Computed values

Cs3 F9 Ni2 (#194) by PBE+U => net magnetic moment 0.43 μB per atom